* Pu3FeRb2O12 (space group C2/m, no. 12): r2SCAN+U electrons per atom (filled shells, Pu 5f) 4.8, band centre from the valence band top (filled shells, Pu 5f) -2.04 eV, electrons per atom (filled shells, O 2p) 4.5, band centre from the valence band top (filled shells, O 2p) -2.66 eV
* IrYP (space group P213, no. 198): r2SCAN electrons per atom (filled shells, Y 4d) 2.1, band centre from the Fermi level (filled shells, Y 4d) -2.84 eV, electrons per atom (filled shells, Ir 5d) 8.0, band centre from the Fermi level (filled shells, Ir 5d) -3.32 eV, electrons per atom (filled shells, P 3p) 3.6, band centre from the Fermi level (filled shells, P 3p) -4.97 eV
* CuRh2Mg8 (space group C2/m, no. 12): r2SCAN electrons per atom (filled shells, Rh 4d) 9.0, band centre from the Fermi level (filled shells, Rh 4d) -2.10 eV, electrons per atom (filled shells, Cu 3d) 9.9, band centre from the Fermi level (filled shells, Cu 3d) -2.94 eV
* AlPtNiZr (space group F-43m, no. 216): r2SCAN electrons per atom (filled shells, Zr 4d) 3.1, band centre from the Fermi level (filled shells, Zr 4d) -3.33 eV, electrons per atom (filled shells, Ni 3d) 8.9, band centre from the Fermi level (filled shells, Ni 3d) -1.84 eV, electrons per atom (filled shells, Pt 5d) 8.9, band centre from the Fermi level (filled shells, Pt 5d) -4.41 eV
* C16H12AgClN2O4S (space group P-1, no. 2): r2SCAN+rVV10 electrons per atom (filled shells, Ag 4d) 9.8, band centre from the valence band top (filled shells, Ag 4d) -1.71 eV, electrons per atom (filled shells, C 2p) 2.8, band centre from the valence band top (filled shells, C 2p) -4.84 eV, electrons per atom (filled shells, O 2p) 4.7, band centre from the valence band top (filled shells, O 2p) -3.35 eV
* Al4Ga3Ba2Ge (space group P-4m2, no. 115): r2SCAN electrons per atom (filled shells, Al 3p) 2.1, band centre from the Fermi level (filled shells, Al 3p) -3.56 eV, electrons per atom (filled shells, Ge 4s) 1.4, band centre from the Fermi level (filled shells, Ge 4s) -8.42 eV, electrons per atom (filled shells, Ge 4p) 3.0, band centre from the Fermi level (filled shells, Ge 4p) -3.25 eV
* C5H8Cl8N6O4P6 (space group P-1, no. 2): r2SCAN+rVV10 electrons per atom (filled shells, O 2p) 4.6, band centre from the valence band top (filled shells, O 2p) -3.99 eV, electrons per atom (filled shells, N 2p) 4.3, band centre from the valence band top (filled shells, N 2p) -2.63 eV, electrons per atom (filled shells, Cl 3p) 5.2, band centre from the valence band top (filled shells, Cl 3p) -2.64 eV
* Ga3CoSc3 (space group C2/m, no. 12): r2SCAN electrons per atom (filled shells, Ga 4p) 2.7, band centre from the Fermi level (filled shells, Ga 4p) -2.28 eV
* Sn2Pt (space group P21/c, no. 14): r2SCAN electrons per atom (filled shells, Pt 5d) 9.0, band centre from the Fermi level (filled shells, Pt 5d) -3.66 eV, electrons per atom (filled shells, Sn 5s) 1.5, band centre from the Fermi level (filled shells, Sn 5s) -7.07 eV, electrons per atom (filled shells, Sn 5p) 2.4, band centre from the Fermi level (filled shells, Sn 5p) -3.13 eV
* Ag2Au3Zn6 (space group Cmmm): r2SCAN electrons per atom (filled shells, Ag 4d) 9.8, band centre from the Fermi level (filled shells, Ag 4d) -5.54 eV, electrons per atom (filled shells, Au 5d) 9.8, band centre from the Fermi level (filled shells, Au 5d) -4.85 eV, electrons per atom (filled shells, Zn 3d) 10, band centre from the Fermi level (filled shells, Zn 3d) -7.76 eV
* Ga3ZnV12 (space group Pmmm, no. 47): r2SCAN electrons per atom (filled shells, V 3d) 4.0, band centre from the Fermi level (filled shells, V 3d) -1.51 eV, electrons per atom (filled shells, Zn 3d) 9.9, band centre from the Fermi level (filled shells, Zn 3d) -7.32 eV, electrons per atom (filled shells, Ga 4s) 1.2, band centre from the Fermi level (filled shells, Ga 4s) -7.34 eV
* Cu3Au-type Rh3Hf: r2SCAN electrons per atom (filled shells, Hf 5d) 2.9, band centre from the Fermi level (filled shells, Hf 5d) -2.90 eV, electrons per atom (filled shells, Rh 4d) 8.2, band centre from the Fermi level (filled shells, Rh 4d) -2.62 eV
* Ga7PtLa2 (space group P4mm, no. 99): r2SCAN electrons per atom (filled shells, La 5d) 2.1, band centre from the Fermi level (filled shells, La 5d) -2.65 eV, electrons per atom (filled shells, La 4f) 0.2, band centre from the Fermi level (filled shells, La 4f) -1.65 eV, electrons per atom (filled shells, Pt 5d) 8.9, band centre from the Fermi level (filled shells, Pt 5d) -3.80 eV
* C14H10IN (space group Cc): r2SCAN+rVV10 electrons per atom (filled shells, C 2p) 2.8, band centre from the valence band top (filled shells, C 2p) -4.86 eV, electrons per atom (filled shells, H 1s) 0.7, band centre from the valence band top (filled shells, H 1s) -6.04 eV, electrons per atom (filled shells, N 2p) 3.3, band centre from the valence band top (filled shells, N 2p) -6.31 eV
* PbK2GeO4 (space group Pmn21, no. 31): r2SCAN electrons per atom (filled shells, Ge 4s) 0.6, band centre from the valence band top (filled shells, Ge 4s) -6.54 eV, electrons per atom (filled shells, Ge 4p) 1.0, band centre from the valence band top (filled shells, Ge 4p) -3.44 eV, electrons per atom (filled shells, O 2p) 5.1, band centre from the valence band top (filled shells, O 2p) -1.93 eV
* ScNi2Na3O6 (space group C2/m, no. 12): r2SCAN+U electrons per atom (filled shells, Ni 3d) 8.1, band centre from the valence band top (filled shells, Ni 3d) -3.26 eV, electrons per atom (filled shells, Sc 3d) 1.2, band centre from the valence band top (filled shells, Sc 3d) -2.92 eV, electrons per atom (filled shells, O 2p) 5.1, band centre from the valence band top (filled shells, O 2p) -2.45 eV
* InPtF6 (space group P-1, no. 2): r2SCAN electrons per atom (filled shells, F 2p) 5.5, band centre from the valence band top (filled shells, F 2p) -4.43 eV
* Ru2V2SbAs (space group Pm, no. 6): r2SCAN electrons per atom (filled shells, Sb 5p) 3.5, band centre from the valence band top (filled shells, Sb 5p) -3.78 eV, electrons per atom (filled shells, As 4s) 1.6, band centre from the valence band top (filled shells, As 4s) -11.72 eV, electrons per atom (filled shells, As 4p) 3.7, band centre from the valence band top (filled shells, As 4p) -4.00 eV
* Sn2IrNiMg2Li2 (space group P-4m2, no. 115): r2SCAN electrons per atom (filled shells, Ni 3d) 9.0, band centre from the Fermi level (filled shells, Ni 3d) -1.61 eV, electrons per atom (filled shells, Ir 5d) 8.5, band centre from the Fermi level (filled shells, Ir 5d) -2.50 eV, electrons per atom (filled shells, Sn 5s) 1.5, band centre from the Fermi level (filled shells, Sn 5s) -8.13 eV
* Ti7P2S2 (space group Imm2, no. 44): r2SCAN electrons per atom (filled shells, Ti 3d) 3.1, band centre from the Fermi level (filled shells, Ti 3d) -1.90 eV, electrons per atom (filled shells, P 3p) 3.9, band centre from the Fermi level (filled shells, P 3p) -4.09 eV, electrons per atom (filled shells, S 3p) 4.5, band centre from the Fermi level (filled shells, S 3p) -6.30 eV
* Ba5In4 (space group C2/m): r2SCAN electrons per atom (filled shells, Ba 5p) 6.0, band centre from the Fermi level (filled shells, Ba 5p) -14.32 eV, electrons per atom (filled shells, In 5s) 1.5, band centre from the Fermi level (filled shells, In 5s) -5.12 eV, electrons per atom (filled shells, In 5p) 2.9, band centre from the Fermi level (filled shells, In 5p) -1.26 eV
* YLa2Si2 (space group P4/mbm, no. 127): r2SCAN electrons per atom (filled shells, Si 3p) 3.0, band centre from the Fermi level (filled shells, Si 3p) -1.55 eV
* La3SbI3 (space group I4132, no. 214): r2SCAN+rVV10 electrons per atom (filled shells, La 5d) 2.2, band centre from the Fermi level (filled shells, La 5d) -2.85 eV, electrons per atom (filled shells, La 4f) 0.2, band centre from the Fermi level (filled shells, La 4f) -2.30 eV, electrons per atom (filled shells, Sb 5s) 1.4, band centre from the Fermi level (filled shells, Sb 5s) -9.59 eV
* Ag4Y3Ge4 (space group Immm, no. 71): r2SCAN electrons per atom (filled shells, Ge 4p) 3.3, band centre from the Fermi level (filled shells, Ge 4p) -2.86 eV
* InAu4Ag4 (space group I4/mmm, no. 139): r2SCAN electrons per atom (filled shells, In 5p) 2.4, band centre from the Fermi level (filled shells, In 5p) -4.09 eV
* C4H14N2O16Se6Zn2 (space group P-1, no. 2): r2SCAN+rVV10 electrons per atom (filled shells, C 2p) 2.9, band centre from the valence band top (filled shells, C 2p) -5.26 eV, electrons per atom (filled shells, Se 4p) 2.1, band centre from the valence band top (filled shells, Se 4p) -4.76 eV, electrons per atom (filled shells, O 2p) 4.9, band centre from the valence band top (filled shells, O 2p) -2.75 eV
* In4Ti8BN3 (space group P-3m1, no. 164): r2SCAN electrons per atom (filled shells, Ti 3d) 2.7, band centre from the Fermi level (filled shells, Ti 3d) -2.27 eV, electrons per atom (filled shells, In 5s) 1.2, band centre from the Fermi level (filled shells, In 5s) -5.74 eV, electrons per atom (filled shells, In 5p) 2.3, band centre from the Fermi level (filled shells, In 5p) -3.07 eV
* Ga2PdRh2 (space group P4/mbm, no. 127): r2SCAN electrons per atom (filled shells, Ga 4p) 2.0, band centre from the Fermi level (filled shells, Ga 4p) -4.00 eV
* Pa2F9 (space group I-43m, no. 217): r2SCAN electrons per atom (filled shells, Pa 6d) 1.2, band centre from the Fermi level (filled shells, Pa 6d) -7.34 eV, electrons per atom (filled shells, Pa 5f) 1.4, band centre from the Fermi level (filled shells, Pa 5f) -4.12 eV, electrons per atom (filled shells, F 2p) 5.4, band centre from the Fermi level (filled shells, F 2p) -6.02 eV
* IrGaSe3 (space group P21/m, no. 11): r2SCAN+rVV10 electrons per atom (filled shells, Ga 4s) 1.1, band centre from the valence band top (filled shells, Ga 4s) -6.96 eV, electrons per atom (filled shells, Ga 4p) 1.7, electrons per atom (filled shells, Ir 5d) 7.7, band centre from the valence band top (filled shells, Ir 5d) -2.55 eV, electrons per atom (filled shells, Se 4p) 4.3
* lacunar spinel V4GaSe8 (space group F-43m, no. 216): r2SCAN electrons per atom (filled shells, Ga 4s) 1.1, band centre from the Fermi level (filled shells, Ga 4s) -8.16 eV, electrons per atom (filled shells, Ga 4p) 1.7, electrons per atom (filled shells, V 3d) 3.8, band centre from the Fermi level (filled shells, V 3d) -2.49 eV, electrons per atom (filled shells, Se 4p) 4.5
* InScSrBr6 (space group P-31c, no. 163): r2SCAN+rVV10 electrons per atom (filled shells, Sc 3d) 1.5, electrons per atom (filled shells, In 5s) 1.9, band centre from the valence band top (filled shells, In 5s) -2.36 eV, electrons per atom (filled shells, In 5p) 0.8, electrons per atom (filled shells, Br 4p) 5.5, band centre from the valence band top (filled shells, Br 4p) -2.62 eV